PBEsol gives orthorhombic La2ScPd4Si3 (C222, no. 21) a density of states within about 0.4 eV of the Fermi level of 0.646 states/eV per atom.
LDA predicts that a neutral Al-on-W antisite in cubic Ti2WAl (Fm-3m, no. 225) (32-atom simulation cell) has a density of states within about 0.4 eV of the Fermi level of 0.634 states/eV per atom.
PBEsol predicts that Co substituting for Ni in NiAlGe (F-43m) (1 in 8) has a density of states within about 0.4 eV of the Fermi level of 0.385 states/eV per atom.
PBEsol gives a Ta-on-Ca substitution (site 2 of 2) in orthorhombic CaPd3Si2 (Imm2, no. 44) (substitution level 1/6) a density of states within about 0.4 eV of the Fermi level of 0.452 states/eV per atom.
r2SCAN predicts that a vanadium-on-Fe substitution in trigonal Sr3Fe2GaO9 (P-3m1, no. 164) (substitution level 1/6) has a density of states within about 0.4 eV of the Fermi level of 0.107 states/eV per atom, a spin polarisation near the Fermi level of 64.32 %, a net spin moment of the cell of 18 μB and a largest spin moment on one atom of 3.235 μB.
BEEF-vdW gives a Ge-on-Si substitution in hexagonal Nb4AlSiC2 (P-6m2, no. 187) (substitution level 1/4) a density of states within about 0.4 eV of the Fermi level of 0.404 states/eV per atom.
PBEsol gives a neutral Si vacancy (next to 1 Ge, 5 Mo and 3 Ti) in Ti5Mo5Ge3Si3 (Cm) (32-atom cell) a density of states within about 0.4 eV of the Fermi level of 0.588 states/eV per atom.
PBEsol gives a neutral Pd-site vacancy (5-fold site) in tetragonal La2Pd3AuAs4 (P-4m2, no. 115) (30-atom simulation cell) a density of states within about 0.4 eV of the Fermi level of 0.396 states/eV per atom.
HSE06 gives a neutral C interstitial in CrSi (P4/nmm) (32-atom cell) a density of states within about 0.4 eV of the Fermi level of 0.320 states/eV per atom.
HSE06 gives neutral interstitial Cu in tetragonal BaAg2CuF8 (I-4, no. 82) (24-atom simulation cell) a density of states within about 0.4 eV of the Fermi level of 0.006 states/eV per atom, a net spin moment of the cell of 1 μB and a largest spin moment on one atom of 0.831 μB.
SOGGA gives monoclinic YRuAl11 (C2/m, no. 12) a density of states within about 0.4 eV of the Fermi level of 0.419 states/eV per atom.
rVV10 gives a neutral Se-site vacancy (site 2 of 5) in trigonal Hf4TaSe10 (P-3m1, no. 164) (45-atom simulation cell) a density of states within about 0.4 eV of the Fermi level of 0.360 states/eV per atom.
HSE06 predicts that orthorhombic Fe3Pd13 (Amm2, no. 38) has a density of states within about 0.4 eV of the Fermi level of 0.421 states/eV per atom, a spin polarisation near the Fermi level of -51.91 % and a largest spin moment on one atom of 3.825 μB.
r2SCAN predicts that a B-on-C substitution in hexagonal Zr3CN2 (P-6m2, no. 187) (substitution level 1/6) has a density of states within about 0.4 eV of the Fermi level of 0.251 states/eV per atom.
HISS+SOC gives a Re-on-Si substitution in trigonal TaSi2 (P3_112, no. 151) (substitution level 1/18) a density of states within about 0.4 eV of the Fermi level of 0.262 states/eV per atom.
r²SCAN+rVV10 predicts that an Y-on-Nb substitution in D022 NbPd3 (substitution level 1/9) has a density of states within about 0.4 eV of the Fermi level of 0.438 states/eV per atom.
PBEsol predicts that a neutral Cu-site vacancy in tetragonal Ir3Cu (P4/mmm, no. 123) (32-atom simulation cell) has a density of states within about 0.4 eV of the Fermi level of 0.830 states/eV per atom.
r²SCAN+rVV10 predicts that orthorhombic Ca3CrN3 (Cmcm, no. 63) has a density of states within about 0.4 eV of the Fermi level of 0.138 states/eV per atom, a spin polarisation near the Fermi level of 63.15 % and a largest spin moment on one atom of 0.777 μB.
MS1 gives a Ta-on-In substitution in rock-salt InTe (substitution level 1/16) a density of states within about 0.4 eV of the Fermi level of 0.428 states/eV per atom.
r2SCAN predicts that a neutral Sn-site vacancy in orthorhombic Ti3SnN (Cmcm, no. 63) (30-atom simulation cell) has a density of states within about 0.4 eV of the Fermi level of 0.667 states/eV per atom.
r2SCAN predicts that Si substituting for Ge in MnGaGe (P4/nmm) (1 in 8) (remark: doubtful: the cells may be in different spin or electronic states, so their differences needn't come from the stated change) has a density of states within about 0.4 eV of the Fermi level of 0.418 states/eV per atom, a spin polarisation near the Fermi level of 20.86 %, a net spin moment of the cell of 19.66 μB and a largest spin moment on one atom of 2.857 μB.
optB88-vdW predicts that a neutral N-site vacancy in trigonal TaVN (P3m1, no. 156) (27-atom simulation cell) has a density of states within about 0.4 eV of the Fermi level of 0.632 states/eV per atom.
BEEF-vdW gives a Pb-on-Al substitution (site 2 of 3) in orthorhombic La2Au3AgAl4 (C222, no. 21) (substitution level 1/12) a density of states within about 0.4 eV of the Fermi level of 0.548 states/eV per atom.
TM predicts that a Pd-on-Al substitution (next to 8 Al and 4 Ti) in r-TiAl2 (12.5% Pd doping) has a density of states within about 0.4 eV of the Fermi level of 0.546 states/eV per atom.
r2SCAN gives a Bi-on-Sn substitution (next to 6 Pd and 3 Pt) in hexagonal PdPtSn (P-62m, no. 189) (substitution level 1/9) a density of states within about 0.4 eV of the Fermi level of 0.236 states/eV per atom.
PBEsol gives Pb substituting for Sb (5-fold site) in Sr2MgIr4Sb3 (P-4m2) (1 in 12) a density of states within about 0.4 eV of the Fermi level of 0.497 states/eV per atom.
r2SCAN gives a neutral vanadium-on-Sn antisite in tetragonal V3Sn (P4/mmm, no. 123) (32-atom simulation cell) a density of states within about 0.4 eV of the Fermi level of 0.923 states/eV per atom.
PBEsol gives a Mo-on-Hf substitution in trigonal CrHfAs2 (P-3m1, no. 164) (substitution level 1/8) a density of states within about 0.4 eV of the Fermi level of 0.488 states/eV per atom, a net spin moment of the cell of 0.000 μB and a largest spin moment on one atom of 2.540 μB.
HSE12s predicts that a Cd-on-Mg substitution in tetragonal CaMg4Sn3 (P4/mmm, no. 123) (25% Cd doping) has a density of states within about 0.4 eV of the Fermi level of 0.212 states/eV per atom.
HSE06 gives rhombohedral PtPd3Bi8 (R-3, no. 148) a density of states within about 0.4 eV of the Fermi level of 0.349 states/eV per atom.
HSE06 predicts that Pt5In (P-62m) has a density of states within about 0.4 eV of the Fermi level of 0.757 states/eV per atom.
HSE06 gives Hf2Cu2GeSiBi2 (P-4m2) a density of states within about 0.4 eV of the Fermi level of 0.213 states/eV per atom.